First-principles data

We ran r²SCAN on TaRuCu [I4mm] and found that its ρ(300 K) is 24 uOhm cm.

When Cu2Lu [Fd-3m] is calculated with r²SCAN (remark: doubtful: the k-mesh, or the interpolation on it, may be too coarse), the ρ(300 K) is 26 uOhm cm.

We ran r²SCAN on MoRuNi2 [I4/mmm] and found that its ρ(300 K) is 40 uOhm cm.

We ran PBEsol on Ag5In [R32] and found that its ρ(300 K) is 5 uOhm cm.

When SbSc2Te [R3m] is calculated with PBEsol, the ρ(300 K) is 47 uOhm cm.

When PtSrZn [P63/mmc] (using the BaPtZn cell parameters) is calculated with PBEsol, the ρ(300 K) is 11 uOhm cm.

When Ba2Mg [I4/mmm] (using the Ba2Al cell parameters) is calculated with PBEsol, the ρ(300 K) is 79 uOhm cm.

We ran r²SCAN on AsSiTi6 [Pm-3] (remark: doubtful) and found that its ρ(300 K) is 114 uOhm cm.

We ran PBEsol on MgNiZn [Imma] and found that its ρ(300 K) is 8 uOhm cm.

When BaSr2Y [P4/mmm] is calculated with PBEsol (remark: doubtful), the ρ(300 K) is 105 uOhm cm.

When C3TaV2W3 [P3m1] (using the TaNb2W3C3 cell parameters) is calculated with r²SCAN, the ρ(300 K) is 22 uOhm cm.

When Hf2NbCN [R3m] is calculated with r²SCAN, the ρ(300 K) is 39 uOhm cm.